With DFT (LDA), we obtain for the (100) surface of Ni2AuIn (I-4m2) (3.8 Å film) a work function of 4.53 eV.
With DFT-HSE06, we obtain for a (110)-oriented surface of Nb3Ru4Al (P4/mmm) (6.5 Å thick layer) (remark: doubtful: it includes the strain energy of another functional's geometry) a surface energy of 2.39 J/m2.
With HSE12s, we obtain for a Sb_Bi center in Mg4Ag5Bi (P4/mmm) (on 1 of 4 sublattice sites) (remark: doubtful) a density of states within about 0.4 eV of the Fermi level of 0.228 states/eV per atom.
Calculations on a (010)-oriented surface of SrNi2ZnF8 (Cmmm) (10.5 Å thick layer) with DFT-PBEsol yield an electron affinity of 5.16 eV.
Calculations on a (010)-oriented surface of BaTeI (Immm) (6.5 Å thick layer) with DFT-r2SCAN yield an ionization potential of 5.25 eV.
With DFT-r2SCAN, we obtain for Cs2GeF2Cl4 (I4/mmm) (remark: doubtful) a hole mass (harmonic mean over directions) of 1.637 m_e.
Calculations on a Mo_Si center in Co3Si (P6_3/mmc) (on 1 of 6 sublattice sites) with DFT-r2SCAN (remark: doubtful: a missing or small moment may come from starting with too little spin, or none) yield a lattice constant a of 4.923 Å, a lattice constant c of 3.936 Å and a mean distance from the doped site to its 12 nearest neighbours of 2.476 Å.
Calculations on AgPd5Cd2 (I4/mmm) with SevenNet-l3i5 (machine-learned potential) yield a formation energy of -0.27 eV/atom.
Calculations on a (001)-oriented surface of MnTiF6 (Fm-3m) (7.9 Å thick layer) with DFT-PBEsol yield a computed band gap of 1.30 eV.
Calculations on a Ti_Mo center in MoCoNi2Si5 (I-4m2) (on 1 of 5 sublattice sites) with DFT-HSE06 yield a density of states within about 0.4 eV of the Fermi level of 0.271 states/eV per atom.
Calculations on a (110)-oriented surface of Ba2ZnSn (Fm-3m) (8.7 Å thick layer) with DFT (LDA) (remark: doubtful) yield a work function of 3.06 eV.
Calculations on the (11-20) surface of Pb5Se2Te3 (R-3m) (4.5 Å film) with DFT-HSE06 yield an ionization potential of 5.06 eV.
With rVV10, we obtain for a nanosheet of MnPdTe2 (R3m) (1 ML) a formation energy of -0.03 eV/atom.
Calculations on a (001)-oriented surface of YCoGe2 (Cmcm) (8.2 Å thick layer) with DFT-r2SCAN yield a work function of 4.30 eV.
With r2SCAN+rVV10, we obtain for a Cu_Cd center in CdGe2O5 (P-1) (on 1 of 4 sublattice sites) (remark: doubtful: it includes the strain energy of another functional's geometry) a substitution energy of 1.93 eV.
With DFT-PBEsol, we obtain for LaY3Zr4O14 (R-3m) a computed band gap of 3.00 eV.
With optB88-vdW, we obtain for a Sb_W center (site 3 of 3) in W3MoS2Te6 (Pmm2) (on 1 of 6 sublattice sites) (remark: doubtful: it includes the strain energy of another functional's geometry) a substitution energy of 2.37 eV.
Calculations on Ti8C3P2N3 (P-3m1) with SOGGA yield a formation energy of -1.38 eV/atom.
With DFT-r2SCAN, we obtain for Sr2Al2O5 (Ima2) a formation energy of -3.26 eV/atom.
Calculations on a (001)-oriented surface of HoVO4 (I4_1/a) (5.5 Å thick layer) with DFT-PBEsol yield a largest spin moment on one atom of 3.836 μB.
Calculations on Rh substituting for Sr in cubic SrTiO3 (Pm-3m) (1 in 8) with DFT-r2SCAN (remark: doubtful: the cell's symmetry or starting geometry may have kept it from a lower structure) yield a substitution energy of 9.12 eV.
Calculations on a thin (001)-oriented layer of Hf2Ta3 (slab thickness ca. 9 Å, Miller indices {433} referred to the underlying cubic lattice) with DFT-PBEsol yield a work function of 3.49 eV.
Calculations on CrPSe4 (P-1) with HISS yield a computed widest gap near the Fermi level of 1.662 eV, a computed gap between filled and empty levels of 1.662 eV and a largest spin moment on one atom of 3.227 μB.
With DFT-PBEsol, we obtain for TaAg6Pt2 (Immm) a mean distance from Ag to its 12 nearest neighbours of 2.854 Å.
Calculations on Pb2Sn4Zn2SeS7 (P1) with DFT-PBEsol yield a mean distance from Se to its nearest neighbour of 2.545 Å.
Calculations on an Ag_Ge center in chalcopyrite ZnGeAs2 (on 1 of 8 sublattice sites) with DFT-PBEsol yield a computed gap between filled and empty levels of 0.000 eV.
With r2SCAN+SOC, we obtain for Ba2Ca3Ag2 (C2/m) a density of states within about 0.2 eV of the Fermi level of 0.859 states/eV per atom.
Calculations on SrIn2SnO6 (R-3) with DFT-PBEsol yield a bulk modulus of 93 GPa.
Calculations on a neutral Sn_S center in RaAg2SnS4 (I222) (supercell size: 32 atoms, reference: pure elements) with DFT-PBEsol yield a formation energy of 2.72 eV.
Calculations on a neutral Ge_Ti center (next to 4 Ge and 1 Si) in Ti2V2GeSi (P4mm) (24 atoms per supercell) with DFT-HSE06 yield a density of states within about 0.4 eV of the Fermi level of 0.447 states/eV per atom.
Calculations on a Ru_Ta center in 2H-TaSe2 (on 1 of 8 sublattice sites) with DFT (LDA) yield a density of states within about 0.4 eV of the Fermi level of 0.482 states/eV per atom, a net spin moment of the cell of 0.005 μB and a largest spin moment on one atom of 0.001 μB.
With DFT-r2SCAN, we obtain for a (101)-oriented surface of PdSe (P4_2/mmc) (6.3 Å thick layer) a mean distance to the nearest neighbour of 2.382 Å, a distance between the film's outermost nuclei of 4.524 Å and a shortest distance between two atoms of 2.350 Å.